DFT results

GGA-PBEsol run on NiCo₂Rb₂S₄ in Fmmm finished: wavenumber of the lowest-lying optical phonon at the Brillouin zone centre (negative if imaginary) = 67.89 cm-1
GGA-PBEsol run on WTa₅C₆ in C2/m finished: wavenumber of the lowest-lying optical phonon at the Brillouin zone centre (negative if imaginary) = 65.76 cm-1
GGA-PBEsol run on Cu₃Ag₂ in P4/mmm finished: wavenumber of the lowest-lying optical phonon at the Brillouin zone centre (negative if imaginary) = 49.15 cm-1
GGA-PBEsol run on Sc4Co2Cu in R-3m finished: wavenumber of the lowest-lying optical phonon at the Brillouin zone centre (negative if imaginary) = 119.6 cm-1
PET-OMat-S (machine-learned potential) run on La6RhCo2 in P-31m finished: wavenumber of the lowest-lying optical phonon at the Brillouin zone centre (negative if imaginary) = 43.59 cm-1
PET-OMat-S (machine-learned potential) run on YLaBC₂ in I4mm finished: wavenumber of the lowest-lying optical phonon at the Brillouin zone centre (negative if imaginary) = 115.3 cm-1
GGA-PBEsol run on ThPo₂Br₂ in C2/m finished: wavenumber of the lowest-lying optical phonon at the Brillouin zone centre (negative if imaginary) = 39.96 cm-1
GGA-PBEsol run on Cu₂Y₂O₅ in C2/m finished: wavenumber of the lowest-lying optical phonon at the Brillouin zone centre (negative if imaginary) = 100.5 cm-1
GGA-PBEsol run on Sc4Zn3Al in R-3m finished: wavenumber of the lowest-lying optical phonon at the Brillouin zone centre (negative if imaginary) = 97.99 cm-1
PET-OMAD-S (machine-learned potential) run on VTiZr₂N₄ in R3m finished: wavenumber of the lowest-lying optical phonon at the Brillouin zone centre (negative if imaginary) = 134.6 cm-1
EAM (force field) run on FeNiCu2 in P4mm finished: wavenumber of the lowest-lying optical phonon at the Brillouin zone centre (negative if imaginary) = 125.7 cm-1
MEAM (force field) run on PdCo₄ in P3̄m1 finished: wavenumber of the lowest-lying optical phonon at the Brillouin zone centre (negative if imaginary) = 47.77 cm-1